First-principles data

MS-PBEl predicts that Ba2HfTaO6 (space group P4/mmm) has a volume of 14 Å³ per atom.
GFN1-xTB (tight binding) gives InAl4P4As (space group Imm2) a volume of 23 Å³ per atom.
DFT (PBEsol) predicts that Ca2Au2AsSb (space group P3m1) (biaxial ε∥ = +3%, (0001) plane) has a volume of 23 Å³ per atom.
r2SCAN meta-GGA predicts that Bi2Pb2O7 (space group Fd-3m) has a volume of 15 Å³ per atom.
PET-MAD-S 1.6 (machine-learned potential) predicts that Rh4AuMg3 (space group I4_1/amd) has a volume of 15 Å³ per atom.
PET-MAD-S 1.6 (machine-learned potential) predicts that Zr2Ti4GeAs2 (space group Amm2) has a volume of 18 Å³ per atom.
DFT (PBEsol) gives SrCu4Sb4 (space group I4/m) a volume of 21 Å³ per atom.
HSE06 hybrid DFT gives MgLiP (space group P4/nmm) a volume of 16 Å³ per atom.
DFT (PBEsol) predicts that FeCo7 (space group Fm-3m) (biaxial ε∥ = +2%, (001) plane) has a volume of 11 Å³ per atom.
PET-OMAD-S (machine-learned potential) predicts that Hf2BAs (space group Cmcm) has a volume of 16 Å³ per atom.
DFT-LDA predicts that Pb2In2S3Po2 (space group P-3m1) has a volume of 27 Å³ per atom.
r2SCAN meta-GGA predicts that Pb3MgS4 (space group P4/mmm) has a volume of 25 Å³ per atom.
vdW-DF-cx gives SrPdP (space group P6_3/mmc) a volume of 22 Å³ per atom.
BEEF-vdW predicts that Hf3Mo2C2N3 (space group R3m) (at 5 GPa) has a volume of 11 Å³ per atom.
MACE-MPA-0 (machine-learned potential) predicts that MgHf2Ni4Al (space group P-3m1) (biaxial ε∥ = +0.5%, (10-10) plane) has a volume of 15 Å³ per atom.
PET-MAD-S 1.6 (machine-learned potential) gives KAlSe2 (space group I4/mcm) a volume of 26 Å³ per atom.